Simulation summary

Compound & Case & Method & Remark & Result \\
\hline
O vacancy in the vicinity of the a-Al$_2$O$_3$/a-ZrO$_2$ interface & site in the amorphous Al$_2$O$_3$ film, 5.2 Å off interface 1, CN = 3 (Al) & TASK & one site in one model; a nearby site is lower; a lower state of another sort isn't counted; a lower structure may be missing; the same calculation in HSE06 missed its lab check & E$_t$ − E$_v$ (+2/0), a-ZrO$_2$ 2.33 eV \\
amorphous In-Zn mixed oxide with a molar In-to-Zn ratio of 1:5 & Zn atom (bonded to 5 O; 2.36 Å from the defect) at an O vacancy holding two H (charge +2; as one H on metal and a hydroxyl; the missing O was bonded to 2 In and 2 Zn; nearest metals Zn at 1.8 Å, In at 2.4 Å, In at 2.4 Å, Zn at 2.8 Å and Zn at 3.6 Å) & LAK on r2SCAN geometries & such values missed their lab check; a learned potential made the glass & ⁶⁷Zn quadrupole coupling constant (C_Q) 9.1 MHz \\
clean Ru(0001) surface & band of the up-and-down vibration of H bonded to three Ru (one mode per cell) at the reacting site after the step N2H4 → NHNH2* + H* (N2H4 dissociates at a bond to H), cell area 1.0 nm² & r2SCAN+rVV10 & not checked against measurements; the product may have lower forms & IR band intensity per simulation cell (electric field along the surface normal) 0.2 km/mol \\
H-saturated 3C-SiC(001) (2×1) surface & neutral N atom on Si's site, 1.52 nm² surface cell & rev-vdW-DF2//r2SCAN+rVV10 & r2SCAN+rVV10 missed its lab check; the dopant has lost some of that site's bonds & segregation energy from layer 9 to the outermost layer with the H at that surface site desorbed as ½ H$_2$, negative if favored -3.63 eV \\
Al(N(CH3)2)3 adsorbed on Al-terminated RuAl(100) precovered with 1.9 (EtCp) per nm² & surface cell area 1.61 nm² & rev-vdW-DF2 & this method missed its lab check on clean surfaces; the layer rearranges into a higher form than its reference, and a lower one may exist; the layer has a lower arrangement that the search missed; the search may have missed a lower arrangement of the layer & E$_{ads}$ (negative if bound) -2.21 eV; change in E$_{ads}$ with respect to the pristine surface (positive = less strongly bound) 0.75 eV \\
•Si≡O_3 centre near the polar-face 4H-SiC/SiO$_2$ interface & 4.6 Å into the amorphous SiO2 from interface 1, the Si face, (0001), of 4H-SiC against SiO2, total charge 0, reaction: Si• + HF → Si-F + H & HISS & one path at one site in one model; an end point may not be fully relaxed; not checked against measurements & E(separated products) − E(separated reactants) -1.09 eV \\
bare Cu(111) & Cl atom (in Cl4Ta; bonded to Ta, and to Cu of the surface; one of 3 alike) of the adsorbed product of the step TaCl5 → TaCl4* + Cl*, coverage 1.14 per nm² & RPBE ΔSCF on r2SCAN+rVV10 geometries & not checked against measurements; the product may have lower forms & ΔE$_B$(Cl 2p3/2) + Φ(adsorbate-free surface), relative to the average over 5 Cl bonded to Ta in gaseous TaCl$_5$ -2.57 eV \\
N at the O site near the GaN(0001) interface with Al$_2$O$_3$ on top & a-Al$_2$O$_3$/GaN(000$\bar{1}$) N-face, interface 2, 1.8 Å into the a-Al$_2$O$_3$, site bonded to 3 Al & r2SCAN & one site in one model; one charge is only metastable; the glass itself may hold the carrier; the same calculation in HSE06 missed its lab check & energy of the +1/0 transition level relative to the valence-band edge of GaN -0.21 eV \\